Formula & Space group & System & Theory & Remark & Result \\
\hline
S on O's site near the interface of amorphous HfO2 on monolayer MoS2 & - & 0.9 Å into the amorphous HfO2 from interface 2, at a site bonded to 3 Hf, Fermi level at the VBM of monolayer MoS2, against orthorhombic S8 and O2 molecules & HISS & one site in one model; includes a wider rearrangement of the stack; not checked against measurements & ΔEf, charge state +1 1.65 eV \\
shorted FeCAP made of (001)-oriented Pca21 Hf0.5Zr0.5O2 and Mo(110) electrodes & - & 8 cation planes thick, ordered alloy, bcc Mo strained to fit the film, abrupt single-domain model, polarization counted from cubic fluorite, with Ta in place of all the outermost cations and 1/2 O added for each outermost cation at its top interface, at the bottom electrode & TASK on r2SCAN+rVV10 geometries & the same calculation in r2SCAN+rVV10 missed its lab check; includes any change in the interface's bonding & change in the interfacial barrier EC − EF on ferroelectric switching (P away from minus toward the electrode) 0.10 eV \\
N substituting for O near the a-HfO2/a-InGa3Zn2O8 interface & - & depth in a-InGa3Zn2O8 = 0.6 Å, relative to interface 1 & HISS & one site in one model; a metastable level in HSE06; includes a wider rearrangement of the stack; the same calculation in HSE06 missed its lab check & thermodynamic charge-state transition energy (+4/+3) measured from the valence band top of amorphous InGa3Zn2O8 2.59 eV \\
NH2 adsorbed on GaAs(110), with one OH on each top Ga and one H on each top As & - & coverage 0.74 per nm², intact & RPBE-D3//r2SCAN+rVV10 & not checked against measurements; the surface is metastable, as it has a lower form; at best metastable, as a reacted form is lower in r2SCAN+rVV10; a bond of the surface opens & Ead (negative values indicate attraction to the surface) -0.91 eV \\
NiO(s) & Fm-3m & etch reaction NiO(s) + 2 HCl(g) + pyridine(g) → NiCl2(py)(g) + H2O(g) (py = pyridine) & rev-vdW-DF2//r2SCAN+rVV10 & only r2SCAN+rVV10 has a lab check's verdict & overall reaction energy per atom removed -0.69 eV \\
Mg-doped t-ZrO2 (P42/nmc) with 3.12% cation substitution, 1.56% charge-compensating and 1.56% uncompensated O vacancies per O site & - & zero external stress, random alloy modelled by one Zr31MgO62 SQS & r2SCAN+rVV10 & - & cell volume normalized per cation site 33.39 Å^3 \\
beta-Ga2O3 & - & substitutional Al on the Ga site adjacent to substitutional Zn on the Ga site, charge 0, spin 1/2, on the Ga site with 4 O at a mean 1.84 Å and the Ga site with 6 O at a mean 2.00 Å, about C1 symmetry, nucleus: Zn with 4 O at 1.89 to 2.03 Å, part of the defect, 2.03 Å from the atom with the most spin & PBEsol on HSE06 geometries & - & ⁶⁷Zn quadrupolar coupling constant CQ 22.1 MHz; spin density integrated over the atom's Voronoi cell 0.018 electrons \\
Zr(NMe2)4 adsorbed on bare monoclinic HfO2(001) & - & coverage 0.95 per nm², intact & r2SCAN+rVV10 & partly dissociated, with a bond stretched by over 18%; the clean slab may have lower forms & deformation energy of the substrate 1.20 eV; deformation energy of the adsorbate 2.90 eV; interaction energy of the deformed adsorbate and surface -9.21 eV; non-local van der Waals contribution to the adsorption energy -1.12 eV \\
Al-site Ni at the coincidence interface of RuAl(110) on O-terminated α-quartz SiO2(0001) & - & substituting for Al 0.5 Å from the interface plane, one solute atom per 1.26 nm², matched at 10:6 surface cells, rotated by 0°, SiO2 strained by 1.1% and -1% & r²SCAN & not checked against measurements; an idealized interface, with no sites tried inside the SiO2; the partner has distorted; the host has moments that may be an artifact; the interface was relaxed in a higher electronic state & energy change on moving the solute from a substitutional site in bulk RuAl to the segregation site 0.07 eV \\
zinc-blende GaP & F-43m & vacancy of P next to interstitial H, charge 0, atom: Ga with 3 P at 2.38 to 2.56 Å and 1 Ga at 2.81 Å, 2.0 Å from the defect & HSE06 ΔSCF on r2SCAN geometries & such values missed their lab check, which had only other elements; one k-point can split like atoms by about 0.3 eV & Ga 2p XPS chemical shift relative to the defect-free host -0.24 eV \\
InP & - & substitutional Be on the In site adjacent to the P vacancy, charge +2, C3v symmetry, local vibrational mode: the highest of 4 found about its light atoms, 2-fold degenerate & r²SCAN & the defect has a further local mode, which wasn't calculated; further local modes may be missing & harmonic frequency ω 562 1/cm; harmonic frequency calculated in the 64-atom host supercell with one k-point 563 1/cm \\
zircon-type ZrSiO4 & - & substitutional La on the Zr site adjacent to substitutional Y on the Zr site, charge 0, spin 1, about C1 symmetry, nucleus: O with 1 Si at 1.62 Å, 1 Zr at 2.17 Å and 1 Y at 2.62 Å, 6.99 Å from the atom with the most spin & r2SCAN on HSE06 geometries & the defect's images may have set the spin's place & ¹⁷O quadrupolar coupling constant CQ -6.15 MHz; spin density integrated over the atom's Voronoi cell 0.383 electrons \\
AlN & - & substitutional Zn on the Al site adjacent to substitutional Zr on the Al site, charge +1, spin 1/2, about Cs symmetry, nucleus: N with 4 Al at 1.89 to 1.90 Å, 2.92 Å from the atom with the most spin & HSE & - & principal component of A(¹⁴N) with the smallest absolute value -0.01 MHz; nitrogen-14 hyperfine interaction tensor eigenvalue with the middle absolute value 0.02 MHz; largest-magnitude principal value of the ¹⁴N hyperfine tensor 7.89 MHz; core contribution to A_iso(¹⁴N) -2.51 MHz \\
surface reaction SiH3Cl* → SiH2Cl* + H* over NiSi(111) (Ni/Si termination) at a Me-amd coverage of 1.9 per nm² & - & 1.54 nm² cell, Me-amd: N,N'-dimethylacetamidinate & RPBE//rev-vdW-DF2 & not checked against measurements; an adsorbed state may be short-lived; the layer rearranges into a higher form than its reference, and a lower one may exist; the search may have missed a lower arrangement of the layer & reaction energy for separately adsorbed reactants and products -1.30 eV \\
cubic BN & - & N vacancy adjacent to H at an interstitial site, charge +1, spin 1/2, about C3v symmetry, nucleus: B with 3 N at 1.49 to 1.51 Å, 1.98 Å from the atom with the most spin, mean of 3 alike & HSE & in a test radical the isotropic part was over 25% off the all-electron value & isotropic hyperfine parameter a for ¹¹B 43.9 MHz; ¹¹B anisotropic hyperfine constant b (A∥ = a + 2b) 12.1 MHz \\
initially bare ZrN(100), after adsorbing 7.2 F per nm² & - & reaction F(g) → F(surface), 0.84 nm² cell & RPBE//r2SCAN+rVV10 & not checked against measurements & average reaction energy from zero to this coverage -5.42 eV \\
a-InZnO (In:Zn = 1:2) & - & O atom (neighbours Zn at 1.98 Å (which has 4 O), Zn at 2.10 Å (4 O), In at 2.11 Å (5 O), In at 2.15 Å (5 O)), non-defective cell, melt-quench realization 6, spectrum broadened by 1 eV, photon energies calibrated using the experimental ZnO peak & LAK with a full core hole on r2SCAN geometries & not checked against measurements; a learned potential made the glass & peak absorption cross section at the oxygen K edge (1st peak out of 2) 1.05 Mb; maximum cross-section σ_max of O K-edge absorption peak 2 of 2 0.70 Mb \\
amorphous oxide with a metal composition of In:Ga:Zn = 2:1:2 & - & Zn atom (bonded to 4 O at 1.93 to 2.03 Å) (the lower in coupling of 2 such), sample 6, generated by quenching, no defect introduced & LAK on r2SCAN geometries & such values missed their lab check; a learned potential made the glass & C_Q (e²qQ/h) of ⁶⁷Zn -16.1 MHz \\
surface reaction Si3H8* → SiH3SiH2SiH2* + H* over IrSi(011), Si-terminated, axes b < a < c, with a preadsorbed F density of 5.1 per nm² & - & supercell area of 1.57 nm² & RPBE//rev-vdW-DF2 & any barrier to entering the layer is left out & energy of the activated complex relative to the reactant in the gas phase 0.44 eV \\
monoclinic ZrO2 & - & substitutional C on the O site adjacent to substitutional N on the O site, charge 0, spin 1/2, on the O site with 4 Zr at a mean 2.21 Å and the O site with 3 Zr at a mean 2.09 Å, about C1 symmetry, nucleus: C with 1 N at 1.41 Å and 4 Zr at 2.13 to 2.46 Å, part of the defect, 1.41 Å from the atom with the most spin & HSE & this charge is never the stable one & ¹³C hyperfine tensor eigenvalue with the smallest absolute value -25.1 MHz; intermediate-magnitude principal value of the ¹³C hyperfine tensor -25.6 MHz; ¹³C hyperfine tensor eigenvalue with the largest absolute value 65.7 MHz; part of the ¹³C hyperfine constant a_iso due to core-electron spin polarization -33.9 MHz \\
amorphous H12Si108 (a-Si:H, 10 at.% H) & - & reaction Si-Si + HCl → Si-Cl + H-Si of one molecule with one Si-Si bond, at one 2.29 Å bond picked as typical, with the attacked Si bonded to 1 H and 3 Si, and the leaving Si to 4 Si at angles of 103°, 113° and 123° to the bond, at the transition state & r2SCAN+rVV10 & a learned potential made the glass; the attacked bond doesn't fully break & net atomic charge on the attacked Si (Bader) 0.38 e; net atomic charge of the leaving Si from Bader analysis -0.09 e; AIM charge on the chlorine atom from the reactant molecule -0.55 e; QTAIM charge of the transferred H atom -0.23 e \\
rutile GeO2 (P42/mnm) doped with Hf on 6.25% of the Ge sites (2.2×10²¹ cm⁻³) & - & neutral dopants in a periodic supercell, undoped r2SCAN lattice parameters, without SOC & LAK on r2SCAN geometries & not checked against measurements & mean energy of the second-lowest Hf d level in the conduction band relative to the VBM 6.43 eV; lower edge of the second-lowest Hf d resonance in the conduction band relative to the valence band maximum 5.59 eV; upper edge of the second-lowest Hf d resonance in the conduction band relative to the VBM 7.23 eV; filling of the second-lowest Hf d level in the conduction band 0.0 %; second-lowest Hf d conduction-band level weight on Hf 52 % \\
tetragonal SrTiO3 & I4/mcm, #140 & substitutional Mn on the Ti site, net magnetization 4 μB (q = -1), 5 μB (q = -2) & HISS + one-dimensional multiphonon theory with HSE06 coupling & the carrier changes its orbital on the way; depends on the cell's size; may include a distortion of the host itself; such values missed their lab check badly, and real capture can be far faster & σn (direct multiphonon, 300 K, q = -1) 1.2e-16 cm² \\
clean cubic TaN(100) in a distorted geometry & - & C atom (bonded to 3 H and C; one of 3 alike) of intact adsorbed GaEt3, surface concentration Γ = 0.65 nm⁻² & PBEsol ΔSCF on r2SCAN+rVV10 geometries & not checked against measurements; the thin slab distorts; the surface is metastable, as it has a lower form; the slab is probably too thin, so it may be 0.4 eV off & C 1s core-level shift vs. C bonded to 3 H and C in gaseous TEGa (adsorbate-free surface work function added) -1.54 eV \\
cubic Sc2O3 & Ia-3, #206 & substitutional Al on the Sc site adjacent to the O vacancy, ground-state structure at each charge state q & r²SCAN & the supercell may bias an open shell's anisotropy; not checked against measurements & (dE_f/dε_∥)_min over orientations, (001) biaxial strain, tension positive, q = +1, EF = E_VBM 62 meV/%; biaxial strain coefficient of the defect formation energy ((001) plane, tensile positive), highest value over all orientations, charge state +1, Fermi energy at the valence-band edge 111 meV/%; minimum ∂E_form/∂ε over orientations, uniaxial tension along [110] with lateral relaxation, charge state +1, Fermi level at Ev 13 meV/%; max ∂E_form/∂ε for [110] uniaxial stress, tension positive, maximum taken over orientations, charge state q = +1, εF = VBM 61 meV/% \\
gas-phase dissociation SbMe2(OSiMe3) → SbMe2 + OSiMe3 & - & - & r2SCAN-D4//ωB97X-D3(BJ) & not checked against measurements & energy required to break the bond at T = 0 K 3.52 eV \\
B1-MgO/B1-ZnO (001) superlattice & - & period: 2 + 1 cation planes, stress: zero, space group: I4/mmm & r2SCAN+rVV10 & not checked against measurements & O-projected weight of the valence band edge 0.67; Zn-projected weight of the valence band edge 0.33; Zn contribution to the conduction band minimum 0.46; O contribution to the conduction band minimum 0.41; Mg contribution to the conduction band minimum 0.12 \\
gas-phase dissociation SeMePh → SeMe + Ph & - & - & r2SCAN-D4//ωB97X-D3(BJ) & not checked against measurements & energy required to break the bond at T = 0 K 2.98 eV \\
a-Al2O3-coated a-InGaZn4O7 & - & O atom (bonded to 1 N at 1.54 Å and 2 Al at 1.77 to 1.84 Å; bonded to the added N; 5.1 Å into the amorphous Al2O3 from the interface) at an O vacancy with added N (charge +1; 5.3 Å into the amorphous Al2O3 from the interface) in a stack & HSE & one small model of the interface & q_IAO(O) in the ground state -0.57 e \\
Zn2SnO4 (P4122) with In on 3.12% of the Zn sites (7.7×10²⁰ cm⁻³) & - & periodic array of neutral dopants, site beside 6 O, at the undoped r2SCAN lattice, site symmetry 2, no spin-orbit coupling & LAK on r2SCAN geometries & not checked against measurements; another form is close in energy, and other methods may prefer it & energy of the lowest VBM-derived level in the doped crystal relative to the undoped VBM -0.225 eV; lowest-sublevel spectral weight of the split valence band edge Ev 8 %; Ev(doped) − Ev(undoped) for the second-lowest sublevel of the split edge -0.005 eV; SW of the 2nd-lowest VBM sublevel 87 % \\
amorphous oxide with a metal composition of In:Ga:Zn = 1:1:4 & - & O atom (bonded to 4 Zn; 3.07 Å from the defect) at an O vacancy holding one H (charge -1; as H on metal; the missing O was bonded to 1 Ga and 2 Zn; nearest metals Zn at 1.4 Å, Ga at 1.8 Å, Zn at 2.0 Å, Zn at 3.4 Å and In at 3.6 Å) & HSE06 on r2SCAN geometries & such values missed their lab check; a learned potential made the glass; it may ionize in a larger cell; metals trap two of the electrons, and in HSE06 such forms are almost never as stable as charge +1 & ¹⁷O QCC (C_Q) 2.51 MHz \\
amorphous oxide with a metal composition of In:Ga:Zn = 1:4:1 & - & O atom (bonded to 1 In, 2 Ga and 1 Zn at 1.84 to 2.23 Å), sample 8, generated by quenching, no defect introduced & r2SCAN with semicore states & such values missed their lab check; a learned potential made the glass & ¹⁷O QCC (C_Q) -3.66 MHz \\